First-principles data

PET-MAD-S 1.6+D3(BJ) (machine-learned potential) gives monoclinic BiInLi2S4 [C2/m] a formation energy of -1.07 eV per atom.

DFT-LDA gives zinc-blende GeSn (remark: doubtful: it includes the strain energy of another functional's geometry) a formation energy of 0.04 eV per atom.

DFT (PBEsol) gives rhombohedral LiS2Sb [R-3m] (in the unit cell of LiSbSe2) a mean distance to the nearest neighbour of 2.807 Å and a mean distance from the S site to its 6 nearest neighbours of 2.818 Å.

PW91 predicts that In2Te5 [I4/m] (remark: without LO-TO splitting) has a highest zone-center phonon of 188 cm⁻¹.